Computed values

hybrid DFT (HSE06) run on Ba-Ag-Ga-Sn compound BaAg₂GaSn [P4/nmm, #129], (100) surface, 7.1 Å film finished: work function φ = 3.48 eV
DFT (r2SCAN) run on barium cobalt germanide BaCo₂Ge₂ [I4/mmm, #139], (100) surface, 9.9 Å film finished: work function φ = 3.74 eV
SOGGA run on Y-Sc-Ni-Zn compound YScNi₂Zn [Imm2, #44], (010) surface, 10.4 Å film finished: work function φ = 3.79 eV
DFT (r2SCAN) run on Mn-Ir compound Mn₅Ir [P6̄2m, #189], (101̄0) surface, 11.3 Å film finished: work function φ = 4.38 eV
DFT (r2SCAN) run on Ba2SrAg [Pnma], (100) surface, 8.5 Å film finished: work function φ = 2.21 eV
r2SCAN+rVV10 run on Sr-Ca-Zn compound SrCa₂Zn₃ [P4/mmm, #123], (110) surface, 5.2 Å film finished: work function φ = 3.03 eV
HSEsol run on Sc-Zn-Ga compound Sc₃Zn₇Ga₂ [C2/m, #12], (100) surface, 12.7 Å film finished: work function φ = 3.86 eV
SOGGA run on Rh-Co compound RhCo [P3̄m1, #164], (101̄0) surface, 6.8 Å film finished: work function φ = 4.75 eV
HSEsol run on ScGeSe3 [Cmc21], sheet, 2 layers finished: work function φ = 5.69 eV
DFT (r2SCAN) run on hafnium boride Hf₂B₃ [Cmcm, #63], (100) surface, 5.2 Å film finished: work function φ = 4.65 eV
hybrid DFT (HSE06) run on PtNiAl2, (110) film, about 8 Å thick, with Ti for the outermost Al finished: work function φ = 4.14 eV
DFT (LDA) run on zirconium tin telluride ZrSnTe₄, 2D form finished: work function φ = 5.56 eV
r2SCAN+SOC run on TaWAu [P4/nmm], (100) surface, 8.2 Å film finished: work function φ = 4.25 eV
r2SCAN+D3(BJ) run on Pd-In compound PdIn₂ [Fm3̄m, #225], (111) surface, 14.7 Å film finished: work function φ = 4.17 eV
DFT-PBEsol run on BaNiGe, (001) film, about 8 Å thick (on the ordered crystal's own axes), with Sn for the outermost Ge finished: work function φ = 4.25 eV
DFT (LDA) run on Ca-Ir-Sn compound CaIrSn [P4/nmm, #129], (100) surface, 4.4 Å film finished: work function φ = 3.18 eV
DFT (r2SCAN) run on Ba-Rh-Pt-Ga compound BaRhPt₂Ga₄ [R3̄m, #166], (101̄0) surface, 3.7 Å film finished: work function φ = 3.81 eV
DFT-PBEsol run on Co-Pd-Ni compound CoPdNi₂ [P4/mmm, #123], (110) surface, 5.4 Å film finished: work function φ = 4.98 eV
r2SCAN+SOC run on half-Heusler HfRuSb, (110) surface, 13.2 Å film finished: work function φ = 4.04 eV
DFT (r2SCAN) run on calcium cobalt phosphide CaCo₂P₂, (100) thin film, about 8 Å thick (on the ordered crystal's own axes) finished: work function φ = 3.90 eV
DFT-PBEsol run on Ca-Pt-Au compound Ca₂PtAu [P2₁/m, #11], (100) surface, 10.8 Å film finished: work function φ = 2.59 eV
DFT-PBEsol run on MoIrAl [Imma], (100) surface, 13.7 Å film finished: work function φ = 5.03 eV
DFT (r2SCAN) run on Zr-Ga-Al compound Zr₃Ga₃Al, (100) thin film, about 10 Å thick (on the ordered crystal's own axes), with In for the outermost Al finished: work function φ = 3.85 eV
r2SCAN+D3(BJ) run on Y-Sc-In compound Y₂ScIn₂ [P4/mbm, #127], (100) surface, 3.9 Å film finished: work function φ = 3.26 eV